defect chalcopyrite zinc indium telluride
functional: HSE06@PBE
theoretical Eg^dir: 1.436 eV
observed: smallest direct gap 1.87 eV (reflectivity)

Hf2ZrO6 (P-3m1)
functional: GW (G0W0 from PBE)
theoretical Eg^dir: 5.142 eV